Computed values

[PET-OMAD-S (machine-learned potential)] tetragonal InGaS2 in I4/mcm: V/N = 22.1 Å^3/atom